DFT results

Ti2TaMoCo12 in Fmm2, orthorhombic / optPBE-vdW (remark: doubtful: it includes the strain energy of another functional's geometry) / formation energy referenced to the Pmm2 phases of TiMoCo6 and TiTaCo6: -0.437 meV atom⁻¹
MoSi2-type Cr2Al, vanadium atom occupying a Cr lattice site, substitution level 1/18 / DFT-HSE06 / electronic density of states near the Fermi level (within about 0.4 eV): 0.470 states/eV per atom
Si3CGe2 in P3m1, As substituting for Ge (site 1 of 2), 1 in 8 / r²SCAN+rVV10 (remark: doubtful: it includes the strain energy of another functional's geometry) / energy of substitution: -0.1 eV
Y4SnN2S in P-6m2, hexagonal, Se atom occupying a S lattice site, substitution level 1/4 / DFT-HSE06 / electronic density of states near the Fermi level (within about 0.4 eV): 0.282 states/eV per atom
Bi4SSe5 in Cm, monoclinic / HSE06+D3 / atomic volume: 29 Å3/atom
Sr2Ga3 in Cmcm, orthorhombic / DFT-PBEsol / Θ_D (elastic): 265.3 K
In2Ga4Te3S3, Bi atom occupying a Te lattice site (next to 3 Ga) in a sheet, substitution level 1/9 / PET-MAD-S 1.6 (machine-learned potential) / energy of substitution: 1.1 eV
SrCa2Te3 in P-3m1, trigonal, P atom occupying a Te lattice site (next to 6 Ca), 16.7% P doping / DFT-PBEsol (remark: doubtful: the moment doesn't fit the electron count, so bands are partly filled on this k-mesh) / total spin moment per cell: 0.833 Bohr magnetons / largest local magnetic moment (spin contribution): 0.458 Bohr magnetons